Computed values

We ran DFT (PBE) on VNiGe (Pnma) and found that its heat of formation is -0.33 eV/atom.
We ran PET-OMat-S (machine-learned potential) on α-Si₃N₄ and found that its heat of formation is -1.16 eV/atom. In experiments on Si3N4 (P31c), the formation enthalpy is -850.9 kJ/mol (α).
When Na₂MoO₃ (C2/m) is calculated with DFT (PBEsol), the heat of formation is -1.82 eV/atom.
We ran PET-MAD-S 1.6 (machine-learned potential) on ordered K₀.₄Na₀.₆I (I4/mmm) and found that its heat of formation is -1.68 eV/atom.
We ran DFT (r2SCAN) on cristobalite SiO₂ (P4₁2₁2) and found that its heat of formation is -3.01 eV/atom. Experimentally, it has a formation enthalpy of -908.35 kJ/mol (α cristobalite, 298 K).
We ran DFT (r2SCAN) on GaAlBSb₃ (C222₁) (remark: doubtful: it includes the strain energy of another functional's geometry) and found that its heat of formation is 0.02 eV/atom.
We ran DFT (PBE) on CuPtNiGa (F-43m) and found that its heat of formation is -0.34 eV/atom.
We ran DFT (PBE) on ScCrB4 (Pbam) and found that its heat of formation is -0.71 eV/atom.
We ran optB88-vdW on ordered Hf₀.₂₅Ti₀.₇₅O₂ (P2) (remark: doubtful: it includes the strain energy of another functional's geometry) and found that its heat of formation is -3.50 eV/atom.
When NiSi (P6₃/mmc) is calculated with PET-OMat-S (machine-learned potential), the heat of formation is -0.04 eV/atom. In experiments on NiSi (Pnma), the formation enthalpy is -20.5 kcal/mol, or -0.444 eV/atom (298 K).
When ordered Sr₀.₅Ca₀.₅Al₂Si₂ (P2/m) is calculated with revTPSS (remark: doubtful: it includes the strain energy of another functional's geometry), the heat of formation is -0.30 eV/atom.
We ran DFT (PBE) on La₃Fe₄Al₇ (Immm) and found that its heat of formation is -0.24 eV/atom.
We ran SevenNet-0+D3(BJ) (machine-learned potential) on SrLa₂ZrO₆ (P2₁/c) and found that its heat of formation is -3.32 eV/atom.
We ran DFT (PBE) on TiGeSi₄N₈ (I-4) (remark: doubtful) and found that its heat of formation is -0.77 eV/atom.
When Pd2Si (P-62m) is calculated with DFT (r2SCAN) (remark: doubtful: it includes the strain energy of another functional's geometry), the heat of formation is -0.66 eV/atom. Experiment gives it a formation enthalpy of -240.2 kJ/mol.
When NaAlTe2 (Amm2) is calculated with PBE+D3(BJ), the heat of formation is -0.43 eV/atom.
We ran MACE-MPA-0 (machine-learned potential) on Ge₃P₄ (P31c) and found that its heat of formation is 0.12 eV/atom.
We ran DFT (r2SCAN) on PbTi₂SnO₆ (P4/mmm) (remark: doubtful: it includes the strain energy of another functional's geometry) and found that its heat of formation is -2.48 eV/atom.
We ran AM05 on a sheet of W2ReS6 (remark: doubtful: it includes the strain energy of another functional's geometry) and found that its heat of formation is -0.64 eV/atom.
When ordered Ta₀.₅Nb₀.₅P (P-6m2) is calculated with DFT (PBE) (remark: doubtful: it includes the strain energy of another functional's geometry), the heat of formation is -0.98 eV/atom.
We ran DFT (PBE) on AlZrN₂ (P-3m1) (remark: doubtful: it includes the strain energy of another functional's geometry) and found that its heat of formation is -1.13 eV/atom.
We ran DFT (PBE) on ordered ZnS₀.₆Se₀.₄ (Imm2) and found that its heat of formation is -0.50 eV/atom.
We ran DFT (LDA) on Sc₃CuS₃Te₂ (P-62m) and found that its heat of formation is -1.01 eV/atom.
We ran AM05 on TlBiS₂ (P6₃/mmc) (remark: doubtful: it includes the strain energy of another functional's geometry) and found that its heat of formation is -0.37 eV/atom.